First-principles data

When AlAs₆Ga₇N₂ (R3, #146) is calculated with GFN1-xTB (tight binding), the C44 is 35.68 GPa, the ν_VRH is 0.275, the longitudinal sound velocity vl (polycrystalline) is 4.435 km s⁻¹, the transverse elastic wave velocity in the polycrystal is 2.472 km s⁻¹ and the Debye temperature (elastic) is 308.0 K.
We ran GGA-PBE on Ba₂HfNbO₆ (P4/mmm, #123) (strained +6.75% in shear between [001] and [110]) and found that its mean density of states in a window of roughly ±0.2 eV centred on EF is 0.222 states/eV per atom.